Computed values

We ran r2SCAN+rVV10 on MgGa2Te4 (I-42m) and found that its formation energy is -0.55 eV per atom.